{"formula": "cubic Y2O3", "sg": "Ia-3", "case": "Zr on Y's site next to a vacancy of O, charge 0, spin 1/2, on the Y site with 6 O at a mean 2.28 Å, about C1 symmetry, nucleus: Y with 5 O at 2.23 to 2.32 Å, 4.3 Å from the atom with the most spin", "xc": "PBEsol on HSE06 geometries", "remark": "the isotropic part lacks core polarization", "⁸⁹Y isotropic hyperfine coupling constant [MHz]": -36.2, "anisotropic ⁸⁹Y hyperfine parameter b (A∥ = a + 2b) [MHz]": -3.41}